DFT results

monoclinic HfO2 [P21/c], C on O's site next to Sr on Hf's site, charge +2, on the O site with 3 Hf at 2.04 to 2.14 Å
functional: r2SCAN
Bader charge of one O atom 3.2 Å from the defect center: -1.34 e
avg. Bader charge (2 O sites, 3.3 Å from defect center): -1.33 e
Bader charge of one Hf atom 3.3 Å from the defect center: 2.60 e
Bader charge of one O atom 3.4 Å from the defect center (lower value of the 2 types at that distance): -1.38 e
q_Bader(O) for one atom 3.4 Å from the defect center (higher of 2 distinct values at this distance): -1.30 e
Bader charge of one O atom 3.6 Å from the defect center: -1.34 e

bare θ-TaN(0001), ending in Ta, O atom (in C5HF6O2; bonded to C, and to 3 Ta of the surface; one of 2 alike) of reacted hexafluoroacetylacetone (enol) (split into C5HF6O2 (on Ta) and H (on Ta)), adsorption density 1.12 nm⁻²
functional: r2SCAN on r2SCAN+rVV10 geometries
remark: the surface is metastable, as it has a lower form; other products may be lower
ground-state Bader charge of O: -1.18 e
Bader charge of O with the core hole (hole charge included): -0.75 e
core-hole-induced increase in the adsorbate's Bader electron count (overestimates CT): 0.62

HfZrO4 [Pc], defect pair of W replacing Hf and Ga replacing Hf, polar orthorhombic, layer-by-layer Hf/Zr ordering on (001), defect charge +1
functional: r2SCAN
Bader charge of one O atom 1.0 Å from the defect center: -1.28 e
Bader charge of one O atom 1.5 Å from the defect center: -1.16 e
Bader charge of one O atom 2.3 Å from the defect center: -1.25 e
Bader charge of one O atom 2.5 Å from the defect center: -1.33 e
Bader charge of one O atom 2.8 Å from the defect center: -1.31 e
Bader charge of one O atom 2.9 Å from the defect center (lower value of the 2 types at that distance): -1.32 e

cubic Y2O3, defect pair of Hf replacing Y and Al replacing Y, charge state +1, Y site with 6 O neighbours at 2.25–2.33 Å and Y site with 6 O neighbours at 2.28 Å
functional: r2SCAN
Bader charge of one O atom 1.6 Å from the defect center: -1.40 e
Bader charge of one O atom 1.7 Å from the defect center: -1.39 e
avg. Bader charge (2 O sites, 2.5 Å from defect center): -1.56 e
Bader charge of one O atom 2.8 Å from the defect center: -1.44 e
Bader charge of one O atom 2.9 Å from the defect center: -1.57 e
avg. Bader charge (2 Y sites, 2.9 Å from defect center): 2.21 e

hexagonal La2O3, defect pair of an O monovacancy and Hf replacing La, +1 charge state, on the 6-fold coordinated O site (O–La = 2.73 Å)
functional: r2SCAN
remark: leaves out electrons in basins with no nucleus
Bader charge of one O atom 2.1 Å from the defect center: -1.39 e
Bader charge of one O atom 2.2 Å from the defect center: -1.36 e
Bader charge of one O atom 2.5 Å from the defect center: -1.43 e
Bader charge of one La atom 3.0 Å from the defect center: 1.96 e
avg. Bader charge (2 La sites, 3.1 Å from defect center): 1.96 e
Bader charge of one La atom 3.2 Å from the defect center: 1.99 e

corundum (Al2O3), Co interstitial, charge state -1
functional: r2SCAN
Bader charge of one O atom 2.5 Å from the defect center: -1.68 e
Bader charge of one Al atom 2.5 Å from the defect center: 2.50 e
Bader charge of one O atom 2.6 Å from the defect center: -1.67 e
avg. Bader charge (2 O sites, 2.8 Å from defect center): -1.68 e
Bader charge of one Al atom 2.9 Å from the defect center: 2.52 e
Bader charge of one O atom 2.9 Å from the defect center: -1.69 e

beta-Ga2O3, defect pair of Sn replacing Ga and C replacing O, charge -1, O position with CN 4 and d(O–Ga) = 1.87–2.07 Å, plus Ga position with CN 6 and d(Ga–O) = 1.94–2.07 Å
functional: r2SCAN
Bader charge of one O atom 2.6 Å from the defect center: -1.32 e
avg. Bader charge (4 O sites, 3.1 Å from defect center): -1.31 e
avg. Bader charge (2 O sites, 3.8 Å from defect center): -1.31 e
Bader charge of one O atom 3.9 Å from the defect center: -1.31 e

romarchite (SnO), defect pair of Y replacing Sn and K replacing Sn, charge state 0
functional: r2SCAN
Bader charge of one O atom 1.5 Å from the defect center: -1.34 e
Bader charge of one O atom 1.6 Å from the defect center: -1.34 e
avg. Bader charge (2 O sites, 3.1 Å from defect center): -1.35 e
Bader charge of one Sn atom 3.1 Å from the defect center: 1.31 e
Bader charge of one Sn atom 3.2 Å from the defect center: 1.31 e
avg. Bader charge (2 O sites, 3.2 Å from defect center): -1.31 e

alpha-quartz GeO2 [P3121], F on O's site next to Y on Ge's site, charge -2, atom: O with 1 Ge at 1.70 Å and 1 Y at 2.12 Å, 2.1 Å from the defect
functional: r2SCAN
ground-state Bader charge of O: -1.29 e
Δq_Bader(O) relative to the pristine bulk: -0.03 e

Si(100)-(2×1):H with H–Si–Si–H dimers, O atom (in Cl2OV; bonded to V) of the adsorbed product of the step Si-H* + VOCl3 → Si-VOCl2* + HCl, adsorption density 0.85 nm⁻²
functional: r2SCAN on r2SCAN+rVV10 geometries
remark: the product may have lower forms
ground-state Bader charge of O: -0.75 e

hafnon (HfSiO4), defect pair of an O monovacancy and P replacing Si, charge state +1
functional: r2SCAN
Bader charge of one O atom 1.8 Å from the defect center: -1.47 e
avg. Bader charge (2 O sites, 2.1 Å from defect center): -1.45 e
Bader charge of one Hf atom 2.6 Å from the defect center: 2.71 e
Bader charge of one Hf atom 2.8 Å from the defect center: 2.69 e
avg. Bader charge (2 O sites, 2.9 Å from defect center): -1.48 e
avg. Bader charge (3 O sites, 3.0 Å from defect center): -1.48 e

monoclinic ZrO2, defect pair of N replacing O and Ga replacing Zr, charge state +2, at the O site coordinated by 3 Zr at 2.05–2.16 Å
functional: r2SCAN
2-atom average QTAIM charge for the lower-valued of 2 kinds of O site 3.4 Å from the defect centre: -1.36 e
q_Bader(O) for one atom 3.4 Å from the defect center (higher of 2 distinct values at this distance): -1.31 e
Bader charge of one Zr atom 3.4 Å from the defect center: 2.64 e
avg. Bader charge (2 Zr sites, 3.7 Å from defect center): 2.69 e
Bader charge of one O atom 4.2 Å from the defect center: -1.31 e
Bader charge of one O atom 5.4 Å from the defect center: -1.34 e

SiO2 (amorphous, dried, strained and exposed Si, free OH: 1.4/nm²), O atom (bonded to C; one of 2 alike) of intact adsorbed CoCp(CO)2, adsorption density 0.69 nm⁻²
functional: r2SCAN on r2SCAN+rVV10 geometries
remark: one small patch, and a learned potential made the glass; the surface is metastable, as it has a lower form; at best metastable, as a reacted form is lower
ground-state Bader charge of O: -1.13 e
Bader charge of O with the core hole (hole charge included): -0.67 e
core-hole-induced increase in the adsorbate's Bader electron count (overestimates CT): 0.17

β-Si3N4(0001) (6.0 NH2/nm², 6.0 NH/nm²), O atom (in a molecule with no bond to the surface; bonded to C and Hf; O-C 1.43 Å, O-Hf 1.94 Å; one of 3 alike) of intact adsorbed Hf(OtBu)4, adsorption density 0.67 nm⁻²
functional: r2SCAN on r2SCAN+rVV10 geometries
ground-state Bader charge of O: -1.22 e
Bader charge of O with the core hole (hole charge included): -0.71 e
core-hole-induced increase in the adsorbate's Bader electron count (overestimates CT): 0.05

am-InGaZnO4 with a surface OH concentration of 6.9 per nm², O atom (in C4H13N2OSn; bonded to H and Sn; donating an H bond to O) of the adsorbed product of the step O-Sn(NMe2)3* + H2O → O-Sn(NMe2)2(OH)* + HNMe2 (earlier: Sn(NMe2)4 binds at O-H and loses NMe2 as HNMe2), adsorption density 0.86 nm⁻²
functional: r2SCAN on r2SCAN+rVV10 geometries
remark: one small patch, and a learned potential made the glass; the surface is metastable, as it has a lower form; the product may have lower forms
ground-state Bader charge of O: -1.27 e
Bader charge of O with the core hole (hole charge included): -0.79 e
core-hole-induced increase in the adsorbate's Bader electron count (overestimates CT): 0.19

bixbyite In2O3 [Ia-3], W on In's site next to Zn on In's site, charge +2, on the In site with 6 O at 2.13 to 2.23 Å, atom: O with 1 W at 1.83 Å and 2 In at 2.37 Å, 1.8 Å from the defect
functional: r2SCAN
ground-state Bader charge of O: -1.13 e
Δq_Bader(O) relative to the pristine bulk: 0.16 e

cuprite (Cu2O), defect pair of Zn replacing Cu and Na replacing Cu, charge +1, atom: O with 1 Zn at 1.83 Å, 2 Cu at 1.83 Å and 1 Na at 2.12 Å, 1.8 Å from the defect
functional: r2SCAN
ground-state Bader charge of O: -1.16 e
Δq_Bader(O) relative to the pristine bulk: -0.06 e

amorphous Ta2O5 with 4.7 OH per nm², O atom (bonded to H and C, and to Ta of the surface) of intact adsorbed EtOH, coverage 0.79 per nm²
functional: r2SCAN on r2SCAN+rVV10 geometries
remark: one small patch, and a learned potential made the glass; the surface is metastable, as it has a lower form
ground-state Bader charge of O: -1.20 e
Bader charge of O with the core hole (hole charge included): -0.74 e
core-hole-induced increase in the adsorbate's Bader electron count (overestimates CT): 0.18

excess oxygen atom in a-WSi2, in one cell, at the most stable site, with nearby atoms Si 1.68, Si 1.71, W 2.29 Å away
functional: r2SCAN
remark: a learned potential made the glass
Bader charge on O: -1.62 e
approximate V̄_O per atom: 12.8 Å3
max. displacement u_max of the host atoms (reached by Si): 1.41 angstrom

bare W(110), O atom (bonded to S) of intact adsorbed MeSO3H, coverage 0.88 per nm²
functional: r2SCAN on r2SCAN+rVV10 geometries
remark: at best metastable, as a reacted form is lower; a charge-transfer final state, so the main line may lie higher
Bader charge of O with the core hole (hole charge included): -0.75 e
core-hole-induced increase in the adsorbate's Bader electron count (overestimates CT): 0.46

Si0.5Ge0.5(100), with OH on each dimer's Si and H on its Ge, on alternate sides of the row, surface O atom (bonded to Si, and to In of the adsorbate; level with the adsorbate-free surface's top heavy atom) beside the adsorbed product of the step O-H* + InMe3 → O-InMe2* + CH4, coverage 0.82 per nm²
functional: r2SCAN on r2SCAN+rVV10 geometries
remark: one random arrangement of the alloy; the product may have lower forms
ground-state Bader charge of O: -1.49 e
Bader charge of O with the core hole (hole charge included): -0.89 e

bare GaN(10-10), O atom (in C5HF6O2; bonded to C, and to Ga of the surface; O-C 1.38 Å, O-surface Ga 1.89 Å) of reacted hexafluoroacetylacetone (enol) (split into C5HF6O2 (on Ga and N) and H (on N)), coverage 1.01 per nm²
functional: r2SCAN on r2SCAN+rVV10 geometries
remark: other products may be lower
ground-state Bader charge of O: -1.23 e
Bader charge of O with the core hole (hole charge included): -0.72 e
core-hole-induced increase in the adsorbate's Bader electron count (overestimates CT): 0.35

tetragonal SrTiO3, defect pair of a H interstitial and Al replacing Ti, charge state 0
functional: r2SCAN
Bader charge of one O atom 1.1 Å from the defect center: -1.44 e
Bader charge of one O atom 1.7 Å from the defect center: -1.41 e
avg. Bader charge (2 O sites, 2.2 Å from defect center): -1.40 e
Bader charge of one O atom 2.6 Å from the defect center: -1.41 e
avg. Bader charge (2 Sr sites, 2.8 Å from defect center): 1.61 e
Bader charge of one O atom 2.9 Å from the defect center: -1.42 e

Ti2CN [I4_1/amd], O bound to the N vacancy, O coordinated by 6 Ti
functional: r2SCAN
Bader charge on O: -1.41 e
oxygen atomic volume V from Bader partitioning: 10.9 Å3

clean (0001) surface of cobalt, O atom (in C11H10Co2O5; bonded to C, and to Co of the surface; one of 3 alike) of the adsorbed product of the step CCTBA → CO* + C11H10Co2O5* (CCTBA dissociates at its Co-C bond), adsorption density 1.19 nm⁻²
functional: r2SCAN on r2SCAN+rVV10 geometries
remark: the product may have lower forms
ground-state Bader charge of O: -1.14 e
Bader charge of O with the core hole (hole charge included): -0.76 e
core-hole-induced increase in the adsorbate's Bader electron count (overestimates CT): 0.91
max–min spread in initial-state O 1s chemical shifts among like atoms: 0.06 eV

monoclinic ZrO2(010) between TiN(001) electrodes with 5.5 more O per nm², added O atom (bonded to 3 Zr at 2.08 to 2.10 Å; 4.3 Å into the monoclinic ZrO2(010) from the electrode's outer plane) at interstitial O (4.3 Å into the monoclinic ZrO2(010) from the electrode's outer plane) in a stack
functional: r2SCAN
remark: one small model of the interface; includes a wider rearrangement of the stack
ground-state Bader charge of O: -1.33 e
electron gain on the core-hole atom in bands within about 1 eV of the Fermi level: 0.00

hydroxylated rutile-phase SnO2(110) with 4.7 on-top OH and 4.7 bridging OH per square nanometre, O atom (in HO2; bonded to H and O; accepting an H bond from O, donating an H bond to O) of the adsorbed product of the step OH* + H2O2 → OOH* + H2O, adsorption density 0.78 nm⁻²
functional: r2SCAN on r2SCAN+rVV10 geometries
remark: the product may have lower forms
ground-state Bader charge of O: -0.72 e
Bader charge of O with the core hole (hole charge included): -0.45 e
core-hole-induced increase in the adsorbate's Bader electron count (overestimates CT): 0.32

AlP [F-43m], O_P at the (111) intrinsic stacking fault, charge state +1
functional: r2SCAN (VASP)
Bader charge on O at the site closest to the fault plane: -1.7 e
closest oxygen–aluminum contact at the position nearest the plane of the fault: 1.925 angstrom
off-site shift Δr(O) at the site closest to the fault: 0.55 angstrom
Bader charge of O far from the fault: -1.7 e
shortest O–Al bond length far from the fault: 1.928 angstrom
off-center displacement of O far from the fault: 0.52 angstrom

VSi2 [P6_222], O interstitial, another low-energy site, O with 2 Si and 2 V neighbors, 1.66 Å from the nearest ideal Si lattice position
functional: r2SCAN
Bader charge on O: -1.68 e
oxygen atomic volume V from Bader partitioning: 9.0 Å3

clean (111) surface of palladium, O atom (in CO; bonded to C) of the adsorbed product of the step CoCp(CO)2 → Co(C5H5)(CO)* + CO*, adsorption density 0.95 nm⁻²
functional: r2SCAN on r2SCAN+rVV10 geometries
remark: may be in another magnetic state; the product may have lower forms
ground-state Bader charge of O: -1.12 e
Bader charge of O with the core hole (hole charge included): -0.73 e
core-hole-induced increase in the adsorbate's Bader electron count (overestimates CT): 0.89

clean (100)-oriented MgO surface, surface O atom (bonded to 5 Mg, and to Si of the adsorbate; 0.2 Å above the adsorbate-free surface's top heavy atom) beside intact adsorbed Si(OEt)4, adsorption density 0.71 nm⁻²
functional: r2SCAN on r2SCAN+rVV10 geometries
ground-state Bader charge of O: -1.68 e
Bader charge of O with the core hole (hole charge included): -0.96 e

rhombohedral LaAlO3 [R-3c], defect pair of N replacing O and Ca replacing La, charge state +2
functional: r2SCAN
avg. Bader charge (2 O sites, 2.1 Å from defect center): -1.03 e
Bader charge of one Al atom 2.6 Å from the defect center: 2.47 e
Bader charge of one O atom 2.6 Å from the defect center: -1.57 e
Bader charge of one Al atom 2.8 Å from the defect center: 2.49 e
Bader charge of one O atom 3.2 Å from the defect center: -1.57 e
Bader charge of one O atom 3.3 Å from the defect center: -1.57 e